gaseous Ni(C2Me2)(CO)2, name: (2-butyne)dicarbonylnickel | binary-encounter-Bethe (BEB) theory on Hartree-Fock orbitals with an ωB97M-V threshold (remark: not checked against measurements; its ionization threshold is unsure; Hartree-Fock's electronic state may differ from DFT's) | total electron-impact ionization cross section at 8 eV 0.0312 Å² | total electron-impact ionization cross section at 10 eV 0.321 Å² | total electron-impact ionization cross section at 12 eV 0.922 Å² | total electron-impact ionization cross section at 15 eV 1.93 Å² | total electron-impact ionization cross section at 20 eV 4.78 Å² | total electron-impact ionization cross section at 30 eV 10.1 Å²
charge-compensated La/Ce co-doped polar orthorhombic ZrO₂ (Pca2_1) with La on 6.25% and Ce on 3.12% of cation sites and vacancies on 1.56% of O sites, fully relaxed Zr₂₉La₂CeO₆₃ supercell, one special quasi-random structure | r²SCAN | mean static permittivity (at fixed strain) 28.1 | static permittivity along the long axis a (at fixed strain) 23.3 | static permittivity along b (at fixed strain) 29.3 | static permittivity along the polar axis c (at fixed strain) 31.6
N on O's site in amorphous In-Ga-Zn oxide (In:Ga:Zn = 1:1:4), at an O site originally bonded to Ga at 1.84 Å, Zn at 1.99 Å, In at 2.18 Å, Zn at 2.25 Å | HISS (remark: a learned potential made the glass; not checked against measurements, and a related check on crystals missed; one site in one model) | reaction energy of filling the O vacancy (negative if favourable) (from ½N2, charge 0 when empty and -1 when filled, Fermi level at the conduction band minimum) -0.86 eV | reaction energy of filling the O vacancy (negative if favourable) (from ½N2, charge +2 when empty and -1 when filled, Fermi level at the conduction band minimum) -1.81 eV
bare Ru(0001), reaction C6H15O3Si* + H2O → Si(nPr)(OMe)3 + OH* at a full inhibitor layer of trimethoxy(propyl)silane (bound by Si(nPr)(OMe)3 → SiC6H15O3* + ½ H2; 1.9 per nm²), 1.57 nm² cell, gas at 10 Pa | transition-state theory on rev-vdW-DF2//r2SCAN+rVV10 (remark: r2SCAN+rVV10 missed its lab check on layers' densities and losses) | Arrhenius activation energy of the reaction from the adsorbed state (250 °C) 0.83 eV | log10 of the rate constant of the reaction from the adsorbed state in s⁻¹ (250 °C) 4.5 | log10 of the reverse rate constant in s⁻¹ (250 °C) 1.0 | Arrhenius activation energy of desorption of the gaseous product (250 °C) 0.86 eV | log10 of the rate constant of desorption of the gaseous product in s⁻¹ (250 °C) 12.2 | log10 of the reaction probability per collision (250 °C) -10.8
SiN adsorbed on Mo(321) | r2SCAN+rVV10//rev-vdW-DF2 (remark: the same calculation in rev-vdW-DF2 missed its lab check) | formation energy (against NH3(g), SiH4(g) and H2(g)) -2.24 eV
adsorbate-free (111) surface of CoSi₂ whose outermost trilayer is Si-Co-Si, tetrakis(dimethylamido)hafnium adsorbed, surface cell area 1.10 nm² | transition-state theory on rev-vdW-DF2//r2SCAN+rVV10 (remark: not checked against measurements) | Arrhenius activation energy of molecular desorption (250 °C) 2.95 eV | log10 of the rate constant of molecular desorption in s⁻¹ (150 °C) -10.3 | log10 of the rate constant of molecular desorption in s⁻¹ (250 °C) -3.5 | log10 of the rate constant of molecular desorption in s⁻¹ (350 °C) 1.0 | log10 of the rate constant of molecular desorption in s⁻¹ (450 °C) 4.3
4H-SiC (P63mc), Cr on Si's site, 4H polytype, charge -1, spin 3/2, on the quasi-cubic site of Si, about Cs symmetry, nucleus: Cr with 4 C at 2.00 to 2.03 Å, part of the defect and with the most spin | DD-PBE0 on HSE06 geometries | net spin on the atom (in its Voronoi cell) 2.750 electrons
amorphous SiO₂ surface at a coverage of 4.1 OH per nm², intact adsorbed HfBr4, adsorption density 0.69 nm⁻² | r2SCAN on r2SCAN+rVV10 geometries (remark: one small patch, and a learned potential made the glass; the surface is metastable, as it has a lower form) | shift of the vacuum level by the adsorbate (relative to the adsorbate-free surface) 0.61 eV
Si dangling bond (backed by two Si and one O) near the interface of SiO2 on Si(001) under 1.5% biaxial compression, distance from interface 2 into the Si: 0.8 Å | TASK (remark: one site in one model; the same calculation in HSE06 failed its lab check) | effective correlation energy U (charge 0) 0.85 eV
Si, carbon–hydrogen complex (Cᵢ–Hᵢ), charge 0, spin 1/2, about C1 symmetry, nucleus: Si with 4 Si at 2.33 to 2.36 Å, 3.69 Å from the atom with the most spin | DD-PBE0 on HSE06 geometries (remark: the isotropic part lacks core polarization) | isotropic ²⁹Si hyperfine coupling a -23.1 MHz | axial ²⁹Si hyperfine coupling b (A∥ = a + 2b) -3.02 MHz
amorphous ternary oxide containing gallium and zinc in a mole ratio of 1 to 1, Ga atom (neighbours O at 1.83, 1.86 and 1.97 Å; nearest metal Zn at 2.68 Å; 1.58 Å from the defect) with the most spin in its sphere at an O vacancy (charge +1; the missing O was bonded to 1 Ga and 2 Zn; nearest metals Ga at 1.6 Å, Zn at 1.8 Å, Zn at 2.3 Å, Ga at 3.1 Å and Ga at 3.5 Å) | HSE06 on r2SCAN geometries (remark: a learned potential made the glass; this form is never the stable one in HSE06) | net s spin on the atom (in its PAW sphere) 0.112 electrons | net p spin on the atom (in its PAW sphere) 0.124 electrons | net d spin on the atom (in its PAW sphere) 0.008 electrons
gaseous HfBr3, name: hafnium tribromide | PBE0-D3(BJ)//ωB97X-D3(BJ) (remark: not checked against measurements) | vertical ionization energy 7.80 eV | adiabatic ionization energy 7.54 eV | vertical electron affinity 1.21 eV | adiabatic electron affinity 1.23 eV | anion vertical detachment energy 1.34 eV
the reaction CHNH* → CNH* + H* on Ni-terminated δ-Ni2Si(100) (axes b < a < c) | r2SCAN+rVV10//rev-vdW-DF2 (remark: not checked against measurements) | reaction energy (each species adsorbed separately) 0.26 eV
amorphous InGaZnO4 (cooled at 270 K/ps), Zn atom (bonded to 4 O; 3.31 Å from the defect) at an O vacancy (charge +2; the missing O was bonded to 1 In and 2 Zn; nearest metals Zn at 1.9 Å, Zn at 2.3 Å, In at 2.4 Å, Zn at 3.3 Å and In at 3.3 Å) | LAK on r2SCAN geometries (remark: such values missed their lab check; a learned potential made the glass) | quadrupole coupling C_Q of ⁶⁷Zn 13.1 MHz
the gas-phase oxidative addition IrCl(CO)2 + SiH2Cl2 → Ir(SiH2Cl)Cl2(CO)2 | transition-state theory with Eckart tunneling on CCSD(T)//ωB97X-D3(BJ) (remark: the same calculation in ωB97M-V missed its lab check on rates; overstated, as the saddle lies below the reactants; may be far slower at low pressure; its basis overbinds saddles with such heavy atoms, so the barrier is probably too low) | log10 of the rate constant in cm³ molecule⁻¹ s⁻¹ (100 °C, high-pressure limit) -12.2 | log10 of the rate constant in cm³ molecule⁻¹ s⁻¹ (200 °C, high-pressure limit) -13.0 | log10 of the rate constant in cm³ molecule⁻¹ s⁻¹ (300 °C, high-pressure limit) -13.4 | log10 of the rate constant in cm³ molecule⁻¹ s⁻¹ (400 °C, high-pressure limit) -13.7
organosilicate glass (SiCOH) with CH2 as a quarter of its bridges (modelled as Si32C16O48H32), reaction Si-C + HF → Si-F + H-C of one molecule with one Si-C bond, at one 1.85 Å bond picked as typical, with the attacked Si bonded to 2 O and 2 C, and the leaving C to 2 H and 2 Si at angles of 105°, 109° and 118° to the bond | transition-state theory on r2SCAN+rVV10 (remark: not checked against measurements; the glass is a bond-switching model; may be several orders of magnitude too high; no tunnelling or back reaction) | log10 of the rate constant in s⁻¹ (once the molecule is beside the bond, 25 °C) -20.8 | log10 of the rate per bond in s⁻¹ (in equilibrium with the gas at 1 bar, 25 °C) -20.8
zinc-blende AlP, magnesium dopant on an aluminum site (Mg_{Al}), charge state -1 | HSE | distance from Mg to P (the 4 nearest P) 2.47 Å | stretching force constant between Mg and P (the 4 nearest P) 5.2 eV/Å²
the reaction SiF2N(CH3)2* → SiFN(CH3)2* + F* on Si-terminated IrSi(011) (axes b < a < c) | rev-vdW-DF2 (remark: this method missed its lab check) | activation barrier from the adsorbed reactant 0.63 eV
amorphous Si₃N₄ film surface with NH₂ and NH site densities of 4.3 and 4.3 nm⁻², respectively, reaction N-H* + Hf(NMe2)4 → N-Hf(NMe2)3* + HNMe2 (Hf(NMe2)4 = tetrakis(dimethylamido)hafnium) at a full inhibitor layer of butyltrihydroxysilane (bound by Si(nBu)(OH)3 + NH2* → SiC4H11O3* + NH3; 3.4 per nm²), less one molecule per cell,, lateral cell area 1.16 nm², under 10 Pa of gas | transition-state theory on ωB97M-V//r2SCAN+rVV10 (remark: not checked against measurements; an unconfirmed saddle; its edge-sharing tetrahedra may be unusually reactive; one patch of a glass that a learned potential made; the reference layer relaxed to a lower form; the separated products may be too high; the slab has a lower form; with estimated vibrations) | log10 of the net rate per site in s⁻¹, ignoring competing reactions (150 °C) -5.6 | log10 of the net rate per site in s⁻¹, ignoring competing reactions (250 °C) -5.6 | log10 of the net rate per site in s⁻¹, ignoring competing reactions (350 °C) -5.8
Pd(CO)₃ → Pd(CO)₂ + CO (gas phase) | PBE0-D3(BJ)//ωB97X-D3(BJ) (remark: not checked against measurements) | bond dissociation energy at 0 K 0.79 eV
polar orthorhombic (Pca21) Hf0.5Zr0.5O2 with Sc on 18.8% of the cation sites and compensating vacancies on 4.69% of the O sites, stress-free, one quasi-random Hf13Zr13Sc6O61 cell | r2SCAN+rVV10 (remark: the polar phase is strongly distorted; a more distorted form of the stress-free polar phase is lower; linear only in small fields) | mean static permittivity (at fixed strain) 29.3 | static permittivity along the long axis a (at fixed strain) 22.3 | static permittivity along b (at fixed strain) 25.7 | static permittivity along the polar axis c (at fixed strain) 39.9
amorphous Si2N2O with 1.7 NH2, 3.4 OH and 3.4 NH per nm², SiCl4 adsorbed, 1.18 nm² cell | HSE06-D3(BJ)//r2SCAN+rVV10 (remark: not checked against measurements; one patch of a glass that a learned potential made; the slab has a lower form) | molecular adsorption energy (negative if bound) -0.56 eV
the gas-phase ion-pair formation e⁻ + CFCl3 → CFCl2⁺ + Cl⁻ + e⁻ | PBE0-D3(BJ)//ωB97X-D3(BJ) (remark: not checked against measurements) | thermochemical threshold energy at 0 K 7.80 eV
isolated tungsten adatom on the clean (0001) face of alpha-phase Al₂O₃, unreacted on the surface | GGA-PBEsol (remark: the same calculation in r2SCAN+rVV10 missed its lab check) | binding energy against the free atom (positive if bound) 2.54 eV